First-principles data

Crystal & Symmetry & System & Method & Remark & Formation energy per atom [eV/atom] & lab value \\
\hline
Mo₂S₂SeTe & P3m1 & - & LDA & - & -0.7 & - \\
MoWSe₂Te₂ & P3m1 & - & vdW-DF-cx & doubtful: it includes the strain energy of another functional's geometry & -0.3 & - \\
Au₂ZnSb₂ & I4/mmm & - & PET-MAD-S 1.6 (machine-learned potential) & - & 0.2 & - \\
InScO₃ & C2/m & - & SevenNet-0+D3(BJ) (machine-learned potential) & - & -2.6 & - \\
Pd₃Pt₂Fe₂ & I4/mmm & - & MACE-MPA-0 (machine-learned potential) & - & -0.1 & - \\
Pt₂PdRuGe₄ & Pm & - & SCAN & - & -0.6 & - \\
TiMg₂B₆ & Cmmm & - & revTPSS & doubtful: it includes the strain energy of another functional's geometry & -0.4 & - \\
K₂SiO₃ & Cmc2₁ & - & r2SCAN & doubtful & -2.5 & K2SiO3 (phase not stated): formation enthalpy = -1545.1 kJ/mol (298 K) \\
tetragonal CrB & I41/amd & - & MACE-MPA-0 (machine-learned potential) & - & -0.5 & CrB (Cmcm): formation enthalpy = -75.3 kJ/mol (298.15 K) \\
TaGaS₂Se₂ & Pm & - & r2SCAN+rVV10 & doubtful: it includes the strain energy of another functional's geometry & -0.8 & - \\
Si₂GeSn & P3m1 & - & PET-MAD-S 1.6 (machine-learned potential) & - & 0.2 & - \\
SnZnBr₆ & R3̄ & - & PBEsol & - & -0.8 & - \\
Ag₅In₃O₄ & Cm & - & rev-vdW-DF2 & - & -0.3 & - \\
Zn₂HgCdS₄ & P1 & 58% unlike-species pairs, P1 ordering & PBEsol & - & -0.6 & - \\
SnZrSe₄ & P2/m & - & PBEsol & doubtful: it includes the strain energy of another functional's geometry & -0.8 & - \\
W₄TaC₅ & P6̄m2 & - & PBE & doubtful: it includes the strain energy of another functional's geometry & -0.2 & - \\
H₄FeMnO₄ & P2/m & - & optB86b-vdW & not the ground state; doubtful: it includes the strain energy of another functional's geometry & -1.1 & - \\
1T-TiSSe & P3m1 & - & r2SCAN+rVV10 & doubtful: it includes the strain energy of another functional's geometry & -1.4 & - \\
Sn₂AuAg₅ & Pmm2 & - & revPBE & doubtful: it includes the strain energy of another functional's geometry & 0.0 & - \\
Li3OCl & Pm-3m & - & SevenNet-0 (machine-learned potential) & - & -1.8 & - \\
Zr3C2 & R3m & - & SCAN & - & -0.9 & - \\
In₄Cu & I4/mmm & - & PBEsol & - & 0.1 & - \\
InNa₃F₆ & Fm3̄m & - & r2SCAN & - & -2.8 & - \\
NiSi & Fm3̄m & - & LDA & doubtful: it includes the strain energy of another functional's geometry & 0.0 & NiSi (Pnma): formation enthalpy = -20.5 kcal/mol (298 K) \\
BiAlCa₄ & P4mm & - & PET-MAD-S 1.6 (machine-learned potential) & - & -0.5 & - \\
Cs2InScH6 & Fm-3m & - & PBEsol & - & -0.1 & - \\
NbZrSe₂Te₂ & P2/m & - & PBEsol & - & -0.8 & - \\
HfAl₂MgO₆ & Pmma & 67% unlike-species pairs, Pmma ordering & PBE & - & -3.0 & - \\
GaTlSTe & Pm & - & PBE+D4 & doubtful: it includes the strain energy of another functional's geometry & -0.2 & - \\
Sr2PbSnF8 & P4mm & - & LDA & - & -3.3 & - \\
Ca₂NF & P3̄m1 & - & PBEsol & - & -2.0 & - \\
SiC & C2/m & - & PBE & doubtful: it includes the strain energy of another functional's geometry & 0.4 & SiC (cubic, F-43m): formation enthalpy = -66.9 kJ/mol (298 K) \\